DFT results

orthorhombic Ca2Ag2Al in Immm; PET-OMAD-S (machine-learned potential); lowest optical phonon frequency at Γ (imaginary shown as negative) 81.63 1/cm
orthorhombic Cd2Sn2S3Te in Amm2; vdW-DF3-opt2; density of states N(E) averaged over approximately EF ± 0.2 eV 0.243 states/eV per atom
trigonal Ti2MoC2Si in P3m1; HSE03; calculated Eg 0.00 eV
rhombohedral Pb3SnO6 in R-3; MACE-MPA-0+D3(BJ) (machine-learned potential) (remark: without LO-TO splitting); highest optical phonon frequency at Γ 644 1/cm